half-Heusler NiMgSb (temperature: 300) was studied in r2SCAN (remark: without scattering by electrons; metallic, and in good metals electrons carry most of the heat; the lattice part leaves out scattering by electrons, so may be too high), where its highest principal lattice thermal conductivity (LTC) at 300 K from an r2SCAN phonon BTE calculation equals 7.60 W/m-K, its isotropic average of the lattice thermal conductivity tensor at 300 K without isotopic disorder (phonon Boltzmann equation, r2SCAN meta-GGA) equals 7.68 W/m-K, its lattice thermal conductivity along the a axis at 300 K from the Boltzmann transport equation with r2SCAN equals 7.60 W/m-K, its b-axis κl at T = 300 K obtained by solving the BTE with the r²SCAN functional equals 7.60 W/m-K and its lattice thermal conductivity κL in the c direction at 300 K from the phonon BTE with the r2SCAN functional equals 7.60 W/m-K.